formula, symmetry, functional, ρ × λ (worst axis) [×10⁻¹⁶ Ω m²]
calcium palladium silicide Ca2PdSi, R3m, r²SCAN+rVV10, 31.7